Formula & Symmetry & Theory & Net moment [μB/atom] \\
\hline
tetragonal ScKr2F7 & No. 99 & DFT (r2SCAN) & 0.00 \\
strontium zinc molybdenum nitride (SrZn$_{2}$MoN$_{4}$) & I-42d, no. 122 & DFT (r2SCAN) & 0.00 \\
CaBi2ZrS6 & R-3m & DFT (r2SCAN) & 0.00 \\
tin tungsten selenide (SnWSe$_{5}$) & Pca2$_{1}$, no. 29 & r²SCAN+rVV10 & 0.00 \\